## SbGaS2Te in #9, (010) surface, 18.6 Å film
DFT-HSE06 results
ionization potential: 5.69 eV

## Hf6CN2 in #162, (11-20) surface, 11.1 Å film
rev-vdW-DF2 results
work function: 3.44 eV

## RhPtPdSn in #47, neutral palladium-on-platinum antisite defect, 32-atom cell, from the pure elements
DFT-PBEsol results
formation energy: -0.02 eV

## VSe5, Mo substituting for V in a sheet, 1 in 6
DFT-PBEsol results
remark: doubtful
work function: 4.43 eV

## Au5Ag4Al in #123, (110) surface, 4.2 Å film
r2SCAN+rVV10 results
remark: doubtful: it includes the strain energy of another functional's geometry
surface energy: 1.30 J/m2

## MgY2HfO6 in #146
TPSSh results
theoretical widest gap near the Fermi level: 5.793 eV
theoretical gap between filled and empty levels: 5.793 eV

## CsRbNaAs in P63mc
DFT-r2SCAN results
volume: 38.4 Å³/atom

## ZrMnIrSi in #216
DFT-r2SCAN results
hole mass (harmonic mean over directions): 0.396 m_e

## η-AuSn4 in #68, (001) surface, 13.0 Å film
DFT-PBEsol results
remark: doubtful
density of states within about 0.2 eV of the Fermi level: 0.474 states/eV per atom

## V2S3 in #167
DFT-PBEsol results
density of states within about 0.2 eV of the Fermi level: 0.494 states/eV per atom

## NbSe2 in #187, lanthanum substitutional on niobium (site 1 of 3), 1 in 12
HSE06+D3(BJ) results
substitution energy: 0.65 eV

## MnFeCoNi in #119, (100) surface, 5.2 Å film
DFT-r2SCAN results
magnetic moment: 2.34 μB/atom

## Cr4ZnC2P in #187, cadmium substitutional on zinc, 1 in 4
DFT-r2SCAN results
remark: doubtful: the cells may be in different spin or electronic states, so their differences needn't come from the stated change
substitution energy: -1.01 eV

## Nb3Pd in #65, (010) surface, 4.4 Å film
DFT-PBEsol results
density of states within about 0.2 eV of the Fermi level: 0.953 states/eV per atom

## Ta2Fe3Co in #194
DFT (LDA) results
remark: doubtful: it includes the strain energy of another functional's geometry
formation energy: -0.21 eV/atom

## ordered Mg0.5Hg0.25Zn0.25Te in #115
DFT-HSE06 results
theoretical widest gap near the Fermi level: 1.817 eV
theoretical gap between filled and empty levels: 1.817 eV